DFT results

Q: What does HSE06 give for a neutral indium vacancy in Sc₄IrCu₂In [R3̄m, No. 166] (32-atom supercell, elemental reference states) (remark: doubtful: it includes the strain energy of another functional's geometry)?
A: The defect formation enthalpy ΔH_f is 1.82 eV.

Task: estimate the r²SCAN+D4 result for neutral zinc on the silver site (next to 12 Ag, 1 Ca and 1 Zn) in CaAg₁₁Zn [P1̄, No. 2] (26-atom supercell, elemental reference states) (remark: doubtful: it includes the strain energy of another functional's geometry).
Answer: defect formation enthalpy ΔH_f 0.12 eV

Q: What does r2SCAN give for the (110) surface of Fe2Co [I4/mmm] (4.0 Å film)?
A: The computed band-gap energy is 0.00 eV.

Q: What does PBEsol give for Pb substituting for Ga (5-fold site) in PuGa6 [P4/nbm] (1 in 24) (remark: not the ground state)?
A: The ΔE_sub is 1.02 eV.

Q: What does BLYP give for the CrMo₂CN₂(112̄0) surface [P6̄m2, No. 187] (d_slab = 4.2 Å)?
A: The computed band-gap energy is 0.00 eV.

Task: estimate the PBEsol result for CuFeCo₄Se₈ [I4̄m2, No. 119] (remark: not the ground state).
Answer: electronic DOS in a window of about ±0.4 eV centered on the Fermi energy 0.576 states/eV per atom, spin polarisation near the Fermi level -17.46 % and largest on-site spin moment 1.849 μ_B

Q: What does HSE06 give for CsCu3SSe [Cm]?
A: The computed band-gap energy is 2.86 eV.

Task: estimate the HISS result for the Na₂ZnSiSe₄(100) surface [I4̄, No. 82] (d_slab = 16.6 Å).
Answer: electron affinity 3.09 eV

Task: estimate the PBEsol result for tin substituting for aluminum (next to 8 Al and 6 Cr) in CrAl₂ [Cmcm, No. 63] (site fraction 1/32).
Answer: electronic DOS in a window of about ±0.4 eV centered on the Fermi energy 0.509 states/eV per atom, spin polarisation near the Fermi level 0.92 %, total spin magnetic moment of the cell 0.412 μ_B and largest on-site spin moment 1.839 μ_B

Q: What does PBEsol give for a neutral Li interstitial in Ga2Al4AsSb5 [Pmm2] (24-atom cell, from the pure elements)?
A: The defect formation enthalpy ΔH_f is 0.00 eV.

Task: estimate the PET-OMat-S (machine-learned potential) result for Ir₂SbAsS₂ [P2₁, No. 4].
Answer: enthalpy of formation -0.49 eV per atom

Task: estimate the HSEsol result for the Sc₂ZrN₂(112̄0) surface [R3̄m, No. 166] (d_slab = 11.2 Å) (remark: doubtful: it includes the strain energy of another functional's geometry).
Answer: specific surface energy 2.29 J/m2

Task: estimate the r2SCAN result for bismuth substituting for germanium in GeSe₂ [I4̄2d, No. 122] (site fraction 1/16).
Answer: lattice parameter a 5.991 Å, unit-cell edge length c 9.611 Å, mean dopant–neighbour distance over the 4 closest atoms 2.728 Å and per-atom volume change ΔV/V_0 1.925 %

Q: What does r2SCAN give for BaGeO3 [P212121]?
A: The volume is 17.1 A^3/atom.

Q: What does MACE-MPA-0 (machine-learned potential) give for Au₃GeSb [P1̄, No. 2] (remark: doubtful)?
A: The G_VRH is 10.06 GPa, the Hill-averaged Young's modulus is 28.80 GPa, the Poisson's ratio ν_H in the Hill approximation is 0.431, the polycrystalline longitudinal sound velocity is 2.670 km s⁻¹, the aggregate shear-wave velocity V_S is 0.927 km s⁻¹ and the Debye temperature from elastic constants is 111.5 K.

Q: What does HISS give for the (10-10) surface of RhGe4 [P3121] (3.6 Å film)?
A: The electronic DOS in a window of about ±0.2 eV centered on the Fermi energy is 0.313 states/eV per atom.

Q: What does r²SCAN+SOC give for a neutral germanium vacancy (site 2 of 7) in Sn₂Ge₇C₃ [Cm, No. 8] (48-atom supercell, elemental reference states) (remark: doubtful: it includes the strain energy of another functional's geometry)?
A: The defect formation enthalpy ΔH_f is 2.16 eV.

Q: What does PBEsol give for the (100) surface of Cs3NaTe4 [Immm] (8.6 Å film)?
A: The E_vac − E_F is 2.96 eV.

Task: estimate the LDA result for LiAgSc₂Se₄ [I4̄, No. 82] (remark: doubtful: it includes the strain energy of another functional's geometry).
Answer: enthalpy of formation -1.15 eV per atom

Q: What does r2SCAN give for LaZnAl [C2/m, No. 12]?
A: The computed band-gap energy is 0.00 eV.

Q: What does PBEsol give for a freestanding sheet of NbO₂I?
A: The electron affinity is 4.85 eV.

Q: What does LDA give for a neutral scandium vacancy (4-fold site) in Sc₅Si₂Sb [Fmmm, No. 69] (32-atom supercell, elemental reference states) (remark: doubtful: it includes the strain energy of another functional's geometry)?
A: The defect formation enthalpy ΔH_f is 1.98 eV.

Task: estimate the SevenNet-0+D3(BJ) (machine-learned potential) result for neutral hafnium on the strontium site in Sr₂HfTiO₆ [C2/m, No. 12] (30-atom supercell, elemental reference states).
Answer: defect formation enthalpy ΔH_f 2.28 eV

Task: estimate the PET-OMat-S (machine-learned potential) result for nickel substituting for iron (next to 4 Fe and 4 Ge) in Fe₃Ge [Fm3̄m, No. 225] (site fraction 1/24).
Answer: ΔE_sub -0.39 eV